At the ωB97M-V/SMD//B3LYP-D4 level, the second transition state in the aqueous cleavage of the Si-N bond of Si(NH2)2-NH in the ring Si(NH2)2NH(SiH2NH)3 (a cluster model of silicon nitride) by OH⁻ (3 further explicit waters, etchant at 1 mol/L, associative path; at this point: Si-N breaks and H transfer) shows a Wiberg bond index (WBI) for the Si-N bond to the departing group of 0.44, an intrinsic atomic orbital partial charge on the central silicon atom of 1.70 e and a leaving-nitrogen IAO charge of -1.04 e.